DFT results

Crystal, Space group, Functional, Heat of formation [eV per atom]
ordered SnS₀.₅Se₁.₅, "P2₁/m, monoclinic", PBE+D3(BJ), -0.40